Formula & Case & Method & Remark & Isotropic hf interaction constant a of ⁶⁹Ga [MHz] & Anisotropic part (A∥ − a$_{iso}$)/2 of the ⁶⁹Ga hyperfine interaction [MHz] \\
\hline
wurtzite gallium nitride & N antisite on the Ga site, charge +3, spin 1/2, about Cs symmetry, nucleus: Ga with 4 N at 1.92 to 1.95 Å, 1.92 Å from the atom with the most spin, mean of 2 alike & DD-PBE0 on HSE06 geometries & the isotropic part lacks core polarization & -106 & -1.23 \\